Relaxed structures from a DFT study of these cases:
- a 2-atom In cluster on bare Ge(100), with buckled dimers (p(2×2))
- a single In adatom on bare Ge(100), with buckled dimers (p(2×2))
- a 3-atom In cluster on bare Ge(100), with buckled dimers (p(2×2))
- a 4-atom In cluster on bare Ge(100), with buckled dimers (p(2×2))
- a 5-atom In cluster on bare Ge(100), with buckled dimers (p(2×2))
- a 6-atom In cluster on bare Ge(100), with buckled dimers (p(2×2))

They can include metastable forms and reference structures, such as a clean host or a free molecule. Learned potentials proposed many of the starting structures, and made any amorphous part.

A slab (Ge56H16In4), relaxed in PBEsol with the first 32 atoms held:
76
Lattice="11.3135 0 0 0 11.3135 0 0 0 28.2" pbc="T T F"
H 3.683 0.842 2.007
H 9.322 0.855 2
H 4.815 1.974 2.007
H 10.459 1.992 2
H 0.855 3.665 2
H 6.499 3.683 2.007
H 1.992 4.802 2
H 7.63 4.815 2.007
H 3.665 6.512 2
H 9.34 6.499 2.007
H 4.802 7.648 2
H 10.472 7.63 2.007
H 0.842 9.34 2.007
H 6.512 9.322 2
H 1.974 10.472 2.007
H 7.648 10.459 2
Ge 2.828 0 2.938
Ge 8.485 0 2.938
Ge 0 2.828 2.938
Ge 5.657 2.828 2.938
Ge 2.828 5.657 2.938
Ge 8.485 5.657 2.938
Ge 0 8.485 2.938
Ge 5.657 8.485 2.938
Ge 1.414 1.414 4.352
Ge 7.071 1.414 4.352
Ge 4.243 4.242 4.352
Ge 9.899 4.242 4.352
Ge 1.414 7.071 4.352
Ge 7.071 7.071 4.352
Ge 4.243 9.899 4.352
Ge 9.899 9.899 4.352
Ge 11.293 0.014 5.751
Ge 2.817 2.848 5.775
Ge 8.503 2.803 5.752
Ge 0.018 5.647 5.774
Ge 5.633 5.685 5.761
Ge 2.862 8.457 5.76
Ge 8.452 8.508 5.771
Ge 5.678 11.283 5.771
Ge 4.253 1.407 7.125
Ge 7.077 4.251 7.087
Ge 9.892 7.083 7.124
Ge 1.426 9.901 7.085
Ge 9.886 1.396 7.225
Ge 1.444 4.273 7.26
Ge 4.25 7.074 7.267
Ge 7.023 9.853 7.278
Ge 5.676 2.838 8.495
Ge 8.454 5.682 8.503
Ge 0.013 8.501 8.494
Ge 2.854 11.278 8.502
Ge 0.006 2.831 8.631
Ge 8.461 11.286 8.661
Ge 2.858 5.684 8.76
Ge 5.618 8.443 8.808
Ge 1.357 1.287 9.985
Ge 7.058 1.487 9.998
Ge 9.773 4.18 9.987
Ge 9.977 9.885 9.996
Ge 4.503 4.347 10.117
Ge 7.013 6.826 10.134
Ge 1.521 7.329 10.116
Ge 3.998 9.836 10.132
Ge 3.458 2.245 10.762
Ge 10.731 6.282 10.758
Ge 5.129 0.464 11.19
Ge 8.955 7.957 11.19
Ge 8.121 3.165 11.522
Ge 0.337 10.951 11.521
Ge 6.216 5.102 11.844
Ge 2.277 9.043 11.844
In 9.445 0.961 12.582
In 6.366 0.193 13.511
In 8.613 9.201 13.497
In 8.522 0.035 15.381

A slab (Ge56H16In4), relaxed in rev-vdW-DF2 with the first 32 atoms held:
76
Lattice="11.3135 0 0 0 11.3135 0 0 0 28.2" pbc="T T F"
H 3.683 0.842 2.007
H 9.322 0.855 2
H 4.815 1.974 2.007
H 10.459 1.992 2
H 0.855 3.665 2
H 6.499 3.683 2.007
H 1.992 4.802 2
H 7.63 4.815 2.007
H 3.665 6.512 2
H 9.34 6.499 2.007
H 4.802 7.648 2
H 10.472 7.63 2.007
H 0.842 9.34 2.007
H 6.512 9.322 2
H 1.974 10.472 2.007
H 7.648 10.459 2
Ge 2.828 0 2.938
Ge 8.485 0 2.938
Ge 0 2.828 2.938
Ge 5.657 2.828 2.938
Ge 2.828 5.657 2.938
Ge 8.485 5.657 2.938
Ge 0 8.485 2.938
Ge 5.657 8.485 2.938
Ge 1.414 1.414 4.352
Ge 7.071 1.414 4.352
Ge 4.243 4.242 4.352
Ge 9.899 4.242 4.352
Ge 1.414 7.071 4.352
Ge 7.071 7.071 4.352
Ge 4.243 9.899 4.352
Ge 9.899 9.899 4.352
Ge 11.294 0.013 5.781
Ge 2.819 2.845 5.803
Ge 8.504 2.803 5.781
Ge 0.014 5.649 5.804
Ge 5.636 5.684 5.791
Ge 2.862 8.459 5.791
Ge 8.456 8.506 5.803
Ge 5.676 11.286 5.804
Ge 7.081 4.25 7.146
Ge 1.427 9.904 7.146
Ge 4.253 1.41 7.192
Ge 9.894 7.083 7.192
Ge 9.884 1.393 7.279
Ge 1.441 4.271 7.307
Ge 4.254 7.077 7.32
Ge 7.029 9.859 7.333
Ge 5.676 2.846 8.586
Ge 8.452 5.679 8.596
Ge 0.02 8.503 8.587
Ge 2.853 11.278 8.597
Ge 0.005 2.829 8.709
Ge 2.855 5.679 8.828
Ge 8.463 11.288 8.754
Ge 5.626 8.451 8.885
Ge 1.341 1.284 10.108
Ge 7.065 1.499 10.118
Ge 9.772 4.166 10.104
Ge 9.987 9.891 10.12
Ge 4.487 4.354 10.227
Ge 7.009 6.837 10.248
Ge 1.531 7.314 10.226
Ge 4.013 9.836 10.247
Ge 3.441 2.249 10.92
Ge 10.739 6.265 10.921
Ge 8.949 7.973 11.35
Ge 5.149 0.46 11.352
Ge 8.115 3.176 11.681
Ge 0.346 10.943 11.686
Ge 6.172 5.148 11.997
Ge 2.324 8.998 11.996
In 9.435 0.953 12.806
In 6.275 0.098 13.767
In 8.604 9.101 13.765
In 8.492 0.005 15.682

A slab (Ge56H16In5, net moment 1 μB), relaxed in r2SCAN+rVV10 with the first 32 atoms held:
77
Lattice="11.3135 0 0 0 11.3135 0 0 0 28.2" pbc="T T F"
H 3.683 0.842 2.007
H 9.322 0.855 2
H 4.815 1.974 2.007
H 10.459 1.992 2
H 0.855 3.665 2
H 6.499 3.683 2.007
H 1.992 4.802 2
H 7.63 4.815 2.007
H 3.665 6.512 2
H 9.34 6.499 2.007
H 4.802 7.648 2
H 10.472 7.63 2.007
H 0.842 9.34 2.007
H 6.512 9.322 2
H 1.974 10.472 2.007
H 7.648 10.459 2
Ge 2.828 0 2.938
Ge 8.485 0 2.938
Ge 0 2.828 2.938
Ge 5.657 2.828 2.938
Ge 2.828 5.657 2.938
Ge 8.485 5.657 2.938
Ge 0 8.485 2.938
Ge 5.657 8.485 2.938
Ge 1.414 1.414 4.352
Ge 7.071 1.414 4.352
Ge 4.243 4.242 4.352
Ge 9.899 4.242 4.352
Ge 1.414 7.071 4.352
Ge 7.071 7.071 4.352
Ge 4.243 9.899 4.352
Ge 9.899 9.899 4.352
Ge 5.678 11.301 5.75
Ge 11.284 0.015 5.771
Ge 8.515 2.787 5.764
Ge 2.802 2.865 5.763
Ge 0.026 5.641 5.754
Ge 5.633 5.657 5.758
Ge 2.831 8.474 5.763
Ge 8.485 8.512 5.765
Ge 4.247 1.427 7.076
Ge 7.058 4.202 7.086
Ge 9.937 7.088 7.1
Ge 1.388 9.894 7.123
Ge 4.218 7.051 7.214
Ge 7.102 9.935 7.227
Ge 9.906 1.41 7.28
Ge 1.391 4.246 7.26
Ge 2.771 0.076 8.433
Ge 8.511 5.621 8.377
Ge 5.695 2.751 8.498
Ge 0.027 8.473 8.562
Ge 5.635 8.516 8.581
Ge 0.001 2.828 8.748
Ge 2.827 5.649 8.723
Ge 8.486 0.005 8.773
Ge 7.17 7.045 9.799
Ge 4.157 10.007 9.848
Ge 4.203 4.014 9.963
Ge 9.79 4.329 9.998
Ge 1.545 1.425 10.088
Ge 10.002 9.859 10.1
Ge 6.988 1.454 10.155
Ge 1.432 7.167 10.151
Ge 6.171 5.148 11.071
Ge 10.779 6.161 11.307
Ge 8.964 7.931 11.289
Ge 0.592 10.828 11.342
Ge 5.057 0.47 11.387
Ge 7.953 3.389 11.404
Ge 2.437 9.061 11.417
Ge 3.28 2.35 11.636
In 3.516 5.068 12.741
In 6.778 7.333 12.826
In 4.761 9.463 12.784
In 9.244 5.346 13.396
In 6.565 4.088 13.897

A slab (Ge56H16In5, net moment 1 μB), relaxed in r2SCAN+rVV10 with the first 32 atoms held:
77
Lattice="11.3135 0 0 0 11.3135 0 0 0 28.2" pbc="T T F"
H 3.683 0.842 2.007
H 9.322 0.855 2
H 4.815 1.974 2.007
H 10.459 1.992 2
H 0.855 3.665 2
H 6.499 3.683 2.007
H 1.992 4.802 2
H 7.63 4.815 2.007
H 3.665 6.512 2
H 9.34 6.499 2.007
H 4.802 7.648 2
H 10.472 7.63 2.007
H 0.842 9.34 2.007
H 6.512 9.322 2
H 1.974 10.472 2.007
H 7.648 10.459 2
Ge 2.828 0 2.938
Ge 8.485 0 2.938
Ge 0 2.828 2.938
Ge 5.657 2.828 2.938
Ge 2.828 5.657 2.938
Ge 8.485 5.657 2.938
Ge 0 8.485 2.938
Ge 5.657 8.485 2.938
Ge 1.414 1.414 4.352
Ge 7.071 1.414 4.352
Ge 4.243 4.242 4.352
Ge 9.899 4.242 4.352
Ge 1.414 7.071 4.352
Ge 7.071 7.071 4.352
Ge 4.243 9.899 4.352
Ge 9.899 9.899 4.352
Ge 11.305 0.035 5.761
Ge 2.793 2.836 5.757
Ge 8.517 2.822 5.765
Ge 0.012 5.62 5.755
Ge 5.654 5.686 5.766
Ge 2.867 8.473 5.761
Ge 8.446 8.499 5.755
Ge 5.661 11.281 5.757
Ge 4.201 1.375 7.095
Ge 7.117 4.287 7.12
Ge 9.865 7.038 7.074
Ge 1.458 9.94 7.09
Ge 1.394 4.217 7.247
Ge 7.043 9.881 7.246
Ge 9.922 1.443 7.252
Ge 4.274 7.091 7.253
Ge 0.001 8.485 8.32
Ge 5.648 2.826 8.361
Ge 2.821 5.664 8.619
Ge 8.508 5.679 8.581
Ge 2.826 11.311 8.582
Ge 8.493 11.306 8.616
Ge 0.005 2.83 8.787
Ge 5.658 8.492 8.787
Ge 1.311 7.162 9.848
Ge 9.991 9.797 9.847
Ge 6.954 1.451 9.876
Ge 4.282 4.131 9.884
Ge 1.463 1.328 10.156
Ge 9.887 4.362 10.154
Ge 7.189 7.058 10.152
Ge 4.156 9.948 10.158
Ge 7.911 3.308 11.241
Ge 6.129 5.094 11.254
Ge 5.168 0.558 11.38
Ge 3.382 2.344 11.38
Ge 10.904 6.258 11.436
Ge 9.086 8.075 11.432
Ge 2.24 8.91 11.387
Ge 0.428 10.724 11.386
In 1.944 6.598 12.768
In 9.432 10.424 12.766
In 7.321 1.126 12.935
In 3.95 4.476 12.966
In 6.945 4.135 14.019

A slab (Ge56H16In5, net moment 1 μB), relaxed in r2SCAN+rVV10 with the first 32 atoms held:
77
Lattice="11.3135 0 0 0 11.3135 0 0 0 28.2" pbc="T T F"
H 3.683 0.842 2.007
H 9.322 0.855 2
H 4.815 1.974 2.007
H 10.459 1.992 2
H 0.855 3.665 2
H 6.499 3.683 2.007
H 1.992 4.802 2
H 7.63 4.815 2.007
H 3.665 6.512 2
H 9.34 6.499 2.007
H 4.802 7.648 2
H 10.472 7.63 2.007
H 0.842 9.34 2.007
H 6.512 9.322 2
H 1.974 10.472 2.007
H 7.648 10.459 2
Ge 2.828 0 2.938
Ge 8.485 0 2.938
Ge 0 2.828 2.938
Ge 5.657 2.828 2.938
Ge 2.828 5.657 2.938
Ge 8.485 5.657 2.938
Ge 0 8.485 2.938
Ge 5.657 8.485 2.938
Ge 1.414 1.414 4.352
Ge 7.071 1.414 4.352
Ge 4.243 4.242 4.352
Ge 9.899 4.242 4.352
Ge 1.414 7.071 4.352
Ge 7.071 7.071 4.352
Ge 4.243 9.899 4.352
Ge 9.899 9.899 4.352
Ge 11.304 0.035 5.763
Ge 2.789 2.838 5.756
Ge 8.525 2.818 5.756
Ge 0.009 5.621 5.762
Ge 5.651 5.693 5.756
Ge 2.867 8.473 5.762
Ge 8.447 8.497 5.763
Ge 5.663 11.277 5.756
Ge 4.199 1.373 7.087
Ge 7.115 4.284 7.087
Ge 9.851 7.025 7.098
Ge 1.463 9.945 7.098
Ge 9.92 1.44 7.253
Ge 1.393 4.216 7.253
Ge 4.272 7.089 7.253
Ge 7.042 9.881 7.253
Ge 5.657 2.829 8.312
Ge 0 8.485 8.328
Ge 2.831 0.003 8.593
Ge 8.467 0.018 8.622
Ge 2.847 5.638 8.622
Ge 8.482 5.654 8.593
Ge 0 2.828 8.79
Ge 5.657 8.485 8.791
Ge 1.336 7.149 9.832
Ge 9.978 9.821 9.832
Ge 6.964 1.521 9.869
Ge 4.35 4.136 9.87
Ge 1.481 1.355 10.167
Ge 9.833 4.302 10.166
Ge 7.13 7.004 10.167
Ge 4.183 9.965 10.167
Ge 10.871 6.243 11.343
Ge 9.072 8.041 11.343
Ge 2.242 8.928 11.343
Ge 0.444 10.727 11.343
Ge 5.225 0.579 11.388
Ge 3.408 2.397 11.388
Ge 7.905 3.261 11.387
Ge 6.088 5.078 11.388
In 1.76 6.724 12.821
In 9.554 10.245 12.82
In 7.528 0.959 12.924
In 3.788 4.697 12.93
In 5.656 2.825 14.087

A slab (Ge56H16In5), relaxed in PBEsol with the first 32 atoms held:
77
Lattice="11.3135 0 0 0 11.3135 0 0 0 28.2" pbc="T T F"
H 3.683 0.842 2.007
H 9.322 0.855 2
H 4.815 1.974 2.007
H 10.459 1.992 2
H 0.855 3.665 2
H 6.499 3.683 2.007
H 1.992 4.802 2
H 7.63 4.815 2.007
H 3.665 6.512 2
H 9.34 6.499 2.007
H 4.802 7.648 2
H 10.472 7.63 2.007
H 0.842 9.34 2.007
H 6.512 9.322 2
H 1.974 10.472 2.007
H 7.648 10.459 2
Ge 2.828 0 2.938
Ge 8.485 0 2.938
Ge 0 2.828 2.938
Ge 5.657 2.828 2.938
Ge 2.828 5.657 2.938
Ge 8.485 5.657 2.938
Ge 0 8.485 2.938
Ge 5.657 8.485 2.938
Ge 1.414 1.414 4.352
Ge 7.071 1.414 4.352
Ge 4.243 4.242 4.352
Ge 9.899 4.242 4.352
Ge 1.414 7.071 4.352
Ge 7.071 7.071 4.352
Ge 4.243 9.899 4.352
Ge 9.899 9.899 4.352
Ge 11.305 0.034 5.765
Ge 2.797 2.833 5.764
Ge 8.512 2.825 5.772
Ge 0.011 5.62 5.759
Ge 5.654 5.683 5.771
Ge 2.864 8.475 5.766
Ge 8.448 8.497 5.761
Ge 5.661 11.283 5.762
Ge 4.183 1.352 7.117
Ge 7.101 4.273 7.143
Ge 9.851 7.021 7.089
Ge 1.437 9.922 7.105
Ge 7.035 9.874 7.25
Ge 9.918 1.44 7.254
Ge 1.386 4.209 7.251
Ge 4.269 7.089 7.255
Ge 11.297 8.467 8.345
Ge 5.631 2.803 8.396
Ge 2.808 5.666 8.618
Ge 8.491 5.663 8.608
Ge 2.809 11.292 8.608
Ge 8.492 11.295 8.616
Ge 0.002 2.823 8.793
Ge 5.652 8.487 8.793
Ge 6.97 1.433 9.905
Ge 4.257 4.142 9.905
Ge 1.318 7.162 9.877
Ge 9.986 9.806 9.875
Ge 1.456 1.326 10.173
Ge 9.903 4.362 10.172
Ge 7.196 7.077 10.168
Ge 4.153 9.933 10.179
Ge 7.921 3.304 11.242
Ge 6.133 5.091 11.226
Ge 5.158 0.553 11.389
Ge 3.376 2.341 11.399
Ge 2.236 8.909 11.426
Ge 0.422 10.723 11.415
Ge 10.903 6.261 11.471
Ge 9.089 8.083 11.472
In 1.943 6.574 12.79
In 9.414 10.449 12.783
In 7.284 1.138 12.978
In 3.978 4.473 12.987
In 6.984 4.164 13.987

A slab (Ge56H16In5), relaxed in rev-vdW-DF2 with the first 32 atoms held:
77
Lattice="11.3135 0 0 0 11.3135 0 0 0 28.2" pbc="T T F"
H 3.683 0.842 2.007
H 9.322 0.855 2
H 4.815 1.974 2.007
H 10.459 1.992 2
H 0.855 3.665 2
H 6.499 3.683 2.007
H 1.992 4.802 2
H 7.63 4.815 2.007
H 3.665 6.512 2
H 9.34 6.499 2.007
H 4.802 7.648 2
H 10.472 7.63 2.007
H 0.842 9.34 2.007
H 6.512 9.322 2
H 1.974 10.472 2.007
H 7.648 10.459 2
Ge 2.828 0 2.938
Ge 8.485 0 2.938
Ge 0 2.828 2.938
Ge 5.657 2.828 2.938
Ge 2.828 5.657 2.938
Ge 8.485 5.657 2.938
Ge 0 8.485 2.938
Ge 5.657 8.485 2.938
Ge 1.414 1.414 4.352
Ge 7.071 1.414 4.352
Ge 4.243 4.242 4.352
Ge 9.899 4.242 4.352
Ge 1.414 7.071 4.352
Ge 7.071 7.071 4.352
Ge 4.243 9.899 4.352
Ge 9.899 9.899 4.352
Ge 11.306 0.031 5.797
Ge 2.8 2.833 5.793
Ge 8.509 2.825 5.804
Ge 0.011 5.623 5.792
Ge 5.655 5.68 5.803
Ge 2.86 8.477 5.798
Ge 8.451 8.497 5.792
Ge 5.66 11.287 5.793
Ge 4.201 1.374 7.178
Ge 7.118 4.289 7.207
Ge 9.875 7.047 7.153
Ge 1.45 9.935 7.171
Ge 9.918 1.44 7.31
Ge 1.402 4.221 7.303
Ge 4.269 7.088 7.311
Ge 7.05 9.888 7.303
Ge 5.649 2.822 8.502
Ge 0.001 8.486 8.463
Ge 2.815 5.672 8.719
Ge 8.511 5.683 8.694
Ge 2.826 11.31 8.695
Ge 8.5 11.3 8.718
Ge 0.01 2.83 8.856
Ge 5.659 8.495 8.855
Ge 6.96 1.418 10.042
Ge 4.249 4.135 10.046
Ge 1.318 7.15 10.023
Ge 9.979 9.804 10.022
Ge 1.443 1.336 10.277
Ge 9.923 4.362 10.27
Ge 7.186 7.092 10.271
Ge 4.168 9.929 10.28
Ge 7.942 3.298 11.374
Ge 6.129 5.113 11.375
Ge 5.166 0.53 11.559
Ge 3.356 2.338 11.559
Ge 10.911 6.238 11.638
Ge 9.069 8.08 11.633
Ge 2.258 8.909 11.572
Ge 0.423 10.745 11.573
In 1.974 6.572 13.008
In 9.414 10.468 13.006
In 7.27 1.199 13.221
In 4.038 4.443 13.231
In 7.21 4.388 14.153

A slab (Ge56H16In5), relaxed in PBEsol with the first 32 atoms held:
77
Lattice="11.3135 0 0 0 11.3135 0 0 0 28.2" pbc="T T F"
H 3.683 0.842 2.007
H 9.322 0.855 2
H 4.815 1.974 2.007
H 10.459 1.992 2
H 0.855 3.665 2
H 6.499 3.683 2.007
H 1.992 4.802 2
H 7.63 4.815 2.007
H 3.665 6.512 2
H 9.34 6.499 2.007
H 4.802 7.648 2
H 10.472 7.63 2.007
H 0.842 9.34 2.007
H 6.512 9.322 2
H 1.974 10.472 2.007
H 7.648 10.459 2
Ge 2.828 0 2.938
Ge 8.485 0 2.938
Ge 0 2.828 2.938
Ge 5.657 2.828 2.938
Ge 2.828 5.657 2.938
Ge 8.485 5.657 2.938
Ge 0 8.485 2.938
Ge 5.657 8.485 2.938
Ge 1.414 1.414 4.352
Ge 7.071 1.414 4.352
Ge 4.243 4.242 4.352
Ge 9.899 4.242 4.352
Ge 1.414 7.071 4.352
Ge 7.071 7.071 4.352
Ge 4.243 9.899 4.352
Ge 9.899 9.899 4.352
Ge 11.307 0.026 5.767
Ge 2.788 2.841 5.76
Ge 8.525 2.815 5.76
Ge 0.006 5.63 5.768
Ge 5.648 5.693 5.76
Ge 2.859 8.475 5.767
Ge 8.454 8.496 5.767
Ge 5.666 11.277 5.761
Ge 4.208 1.385 7.1
Ge 7.121 4.288 7.1
Ge 9.859 7.036 7.126
Ge 1.469 9.95 7.125
Ge 9.928 1.437 7.254
Ge 1.392 4.224 7.255
Ge 4.27 7.095 7.254
Ge 7.05 9.88 7.255
Ge 5.664 2.836 8.348
Ge 0.008 8.493 8.382
Ge 2.839 0.011 8.612
Ge 8.475 0.016 8.63
Ge 2.846 5.645 8.63
Ge 8.488 5.659 8.614
Ge 0.002 2.83 8.789
Ge 5.659 8.487 8.789
Ge 6.979 1.513 9.896
Ge 4.341 4.146 9.897
Ge 1.353 7.136 9.888
Ge 9.964 9.834 9.889
Ge 1.473 1.363 10.181
Ge 9.837 4.293 10.18
Ge 7.12 7.009 10.181
Ge 4.19 9.96 10.179
Ge 5.218 0.582 11.397
Ge 3.41 2.385 11.399
Ge 7.903 3.268 11.407
Ge 6.098 5.076 11.407
Ge 10.853 6.237 11.356
Ge 9.065 8.02 11.357
Ge 2.247 8.947 11.363
Ge 0.461 10.734 11.363
In 7.632 0.852 12.805
In 3.682 4.804 12.806
In 1.638 6.845 12.948
In 9.671 10.12 12.946
In 5.649 2.82 13.732

A slab (Ge56H16In5), relaxed in rev-vdW-DF2 with the first 32 atoms held:
77
Lattice="11.3135 0 0 0 11.3135 0 0 0 28.2" pbc="T T F"
H 3.683 0.842 2.007
H 9.322 0.855 2
H 4.815 1.974 2.007
H 10.459 1.992 2
H 0.855 3.665 2
H 6.499 3.683 2.007
H 1.992 4.802 2
H 7.63 4.815 2.007
H 3.665 6.512 2
H 9.34 6.499 2.007
H 4.802 7.648 2
H 10.472 7.63 2.007
H 0.842 9.34 2.007
H 6.512 9.322 2
H 1.974 10.472 2.007
H 7.648 10.459 2
Ge 2.828 0 2.938
Ge 8.485 0 2.938
Ge 0 2.828 2.938
Ge 5.657 2.828 2.938
Ge 2.828 5.657 2.938
Ge 8.485 5.657 2.938
Ge 0 8.485 2.938
Ge 5.657 8.485 2.938
Ge 1.414 1.414 4.352
Ge 7.071 1.414 4.352
Ge 4.243 4.242 4.352
Ge 9.899 4.242 4.352
Ge 1.414 7.071 4.352
Ge 7.071 7.071 4.352
Ge 4.243 9.899 4.352
Ge 9.899 9.899 4.352
Ge 11.311 0.018 5.799
Ge 2.79 2.841 5.789
Ge 8.523 2.815 5.789
Ge 0.002 5.638 5.799
Ge 5.649 5.689 5.79
Ge 2.853 8.477 5.798
Ge 8.461 8.493 5.798
Ge 5.665 11.28 5.791
Ge 4.208 1.385 7.159
Ge 7.106 4.271 7.159
Ge 9.854 7.032 7.199
Ge 1.459 9.938 7.199
Ge 9.921 1.426 7.304
Ge 1.392 4.23 7.304
Ge 4.26 7.089 7.305
Ge 7.054 9.88 7.305
Ge 5.657 2.828 8.454
Ge 0 8.485 8.509
Ge 2.839 0.01 8.693
Ge 8.465 0.019 8.724
Ge 2.848 5.637 8.724
Ge 8.475 5.646 8.693
Ge 0 2.828 8.849
Ge 5.657 8.485 8.852
Ge 6.973 1.51 10.032
Ge 4.34 4.146 10.032
Ge 1.363 7.121 10.038
Ge 9.951 9.848 10.038
Ge 1.483 1.386 10.276
Ge 9.831 4.269 10.276
Ge 7.098 7 10.278
Ge 4.215 9.969 10.278
Ge 10.848 6.203 11.496
Ge 9.042 8.009 11.49
Ge 2.272 8.961 11.49
Ge 0.465 10.767 11.497
Ge 5.233 0.565 11.575
Ge 3.396 2.401 11.569
Ge 7.918 3.255 11.57
Ge 6.081 5.092 11.576
In 7.703 0.784 12.99
In 3.61 4.872 12.99
In 1.531 6.96 13.252
In 9.782 10.01 13.251
In 5.656 2.828 13.94

A slab (Ge56H16In6), relaxed in r2SCAN+rVV10 with the first 32 atoms held:
78
Lattice="11.3135 0 0 0 11.3135 0 0 0 28.2" pbc="T T F"
H 3.683 0.842 2.007
H 9.322 0.855 2
H 4.815 1.974 2.007
H 10.459 1.992 2
H 0.855 3.665 2
H 6.499 3.683 2.007
H 1.992 4.802 2
H 7.63 4.815 2.007
H 3.665 6.512 2
H 9.34 6.499 2.007
H 4.802 7.648 2
H 10.472 7.63 2.007
H 0.842 9.34 2.007
H 6.512 9.322 2
H 1.974 10.472 2.007
H 7.648 10.459 2
Ge 2.828 0 2.938
Ge 8.485 0 2.938
Ge 0 2.828 2.938
Ge 5.657 2.828 2.938
Ge 2.828 5.657 2.938
Ge 8.485 5.657 2.938
Ge 0 8.485 2.938
Ge 5.657 8.485 2.938
Ge 1.414 1.414 4.352
Ge 7.071 1.414 4.352
Ge 4.243 4.242 4.352
Ge 9.899 4.242 4.352
Ge 1.414 7.071 4.352
Ge 7.071 7.071 4.352
Ge 4.243 9.899 4.352
Ge 9.899 9.899 4.352
Ge 11.297 0.021 5.764
Ge 8.504 2.811 5.77
Ge 2.785 2.871 5.763
Ge 0.036 5.62 5.763
Ge 5.636 5.673 5.764
Ge 2.845 8.466 5.77
Ge 8.488 8.482 5.757
Ge 5.661 11.309 5.752
Ge 4.221 1.435 7.082
Ge 7.056 4.235 7.115
Ge 9.924 7.046 7.104
Ge 1.422 9.914 7.115
Ge 9.93 1.439 7.248
Ge 4.217 7.04 7.248
Ge 7.077 9.893 7.181
Ge 1.407 4.25 7.295
Ge 2.771 0.095 8.484
Ge 5.562 2.885 8.484
Ge 8.546 5.596 8.476
Ge 0.061 8.424 8.476
Ge 8.469 0.001 8.62
Ge 5.655 8.502 8.621
Ge 0.011 2.818 8.781
Ge 2.839 5.645 8.781
Ge 6.981 1.502 9.883
Ge 7.078 6.936 9.906
Ge 10.034 9.892 9.906
Ge 4.152 9.988 9.884
Ge 9.807 4.264 10.11
Ge 1.393 7.163 10.11
Ge 1.603 1.477 10.156
Ge 4.179 4.053 10.155
Ge 9.053 7.917 11.163
Ge 6.133 5.102 11.319
Ge 0.555 10.836 11.32
Ge 5.105 0.552 11.374
Ge 7.929 3.289 11.436
Ge 10.871 6.1 11.39
Ge 2.369 9.039 11.439
Ge 3.265 2.392 11.817
In 7.684 0.84 12.619
In 4.824 9.285 12.617
In 6.783 7.098 12.959
In 9.866 10.191 12.955
In 10.18 6.792 13.893
In 8.266 8.705 14.997

A slab (Ge56H16In6), relaxed in r2SCAN+rVV10 with the first 32 atoms held:
78
Lattice="11.3135 0 0 0 11.3135 0 0 0 28.2" pbc="T T F"
H 3.683 0.842 2.007
H 9.322 0.855 2
H 4.815 1.974 2.007
H 10.459 1.992 2
H 0.855 3.665 2
H 6.499 3.683 2.007
H 1.992 4.802 2
H 7.63 4.815 2.007
H 3.665 6.512 2
H 9.34 6.499 2.007
H 4.802 7.648 2
H 10.472 7.63 2.007
H 0.842 9.34 2.007
H 6.512 9.322 2
H 1.974 10.472 2.007
H 7.648 10.459 2
Ge 2.828 0 2.938
Ge 8.485 0 2.938
Ge 0 2.828 2.938
Ge 5.657 2.828 2.938
Ge 2.828 5.657 2.938
Ge 8.485 5.657 2.938
Ge 0 8.485 2.938
Ge 5.657 8.485 2.938
Ge 1.414 1.414 4.352
Ge 7.071 1.414 4.352
Ge 4.243 4.242 4.352
Ge 9.899 4.242 4.352
Ge 1.414 7.071 4.352
Ge 7.071 7.071 4.352
Ge 4.243 9.899 4.352
Ge 9.899 9.899 4.352
Ge 11.311 0.027 5.762
Ge 2.789 2.846 5.755
Ge 8.524 2.81 5.756
Ge 0.002 5.629 5.762
Ge 5.642 5.693 5.755
Ge 2.859 8.48 5.762
Ge 8.454 8.49 5.763
Ge 5.672 11.277 5.755
Ge 4.205 1.379 7.069
Ge 7.108 4.278 7.068
Ge 9.861 7.035 7.115
Ge 1.452 9.935 7.115
Ge 9.929 1.427 7.252
Ge 1.385 4.229 7.252
Ge 4.259 7.098 7.252
Ge 7.054 9.872 7.252
Ge 5.657 2.828 8.308
Ge 0 8.485 8.387
Ge 2.851 0.022 8.566
Ge 8.476 0.009 8.635
Ge 2.837 5.648 8.635
Ge 8.462 5.633 8.566
Ge 0 2.828 8.784
Ge 5.657 8.485 8.784
Ge 6.965 1.522 9.85
Ge 4.348 4.135 9.851
Ge 1.338 7.148 9.914
Ge 9.975 9.823 9.915
Ge 1.543 1.403 10.143
Ge 9.77 4.253 10.143
Ge 7.082 6.942 10.142
Ge 4.231 10.028 10.142
Ge 10.799 6.2 11.291
Ge 9.029 7.969 11.292
Ge 2.284 9.001 11.293
Ge 0.515 10.77 11.293
Ge 5.25 0.599 11.429
Ge 3.427 2.421 11.433
Ge 7.886 3.235 11.434
Ge 6.064 5.057 11.43
In 7.618 0.862 12.757
In 3.695 4.793 12.758
In 1.618 6.866 13.008
In 9.694 10.102 13.009
In 9.905 7.075 14.045
In 1.407 9.892 14.047
